Computed values

Formula  Space group  Case  Theory  Theoretical bandgap energy [eV]
Ge2BiSb3Te8  Cm  at 3 GPa  rev-vdW-DF2  0.00
Cs2Se  P63/mmc  -  B3LYP  3.52
In1 Pb1 Si1  #194  at 1 GPa  SCAN  0.00
Ge3 N8 Si3  #6  +0.8% biaxial strain in the (001) plane  HSE06@PBE  4.75
Sc2GaN3  P-3m1  -0.8% uniaxial strain along [11-20]  GGA-PBE  0.80
Ge5 N8 Si1  #6  -  HSE06@PBE  4.01
W3MoTe8  Pm  -  HSEsol  0.00
Al1 Ir3  #221  on the lattice of Ir3In  MS2  0.00
In1 N2 Sc1  #59  -  GW (G0W0@PBE)  2.35
Pb2SSe  -  sheet, +1% biaxial strain in its plane  r²SCAN  1.73
Ti2Ta2Ru5Ni  P4mm  -3.6% uniaxial strain along [100]  DFT-LDA  0.00
F2 Lu1 Se2 Y1  #166  +1.6% biaxial strain in the (0001) plane  HSE06@PBE  2.96